Calculated properties

r2SCAN+rVV10 predicts that the (11-20) surface plane of hexagonal Mn4AuC2As [P-6m2] (4.4 Å film) has a density of states within about 0.2 eV of the Fermi level of 0.371 states/eV per atom, a spin polarisation near the Fermi level of -22.65 % and a largest spin moment on one atom of 3.243 μB.
LDA gives the (100) surface of Ni2AuCu [I-4m2] (7.3 Å film) (remark: doubtful: it includes the strain energy of another functional's geometry) a surface energy of 2.51 J/m2.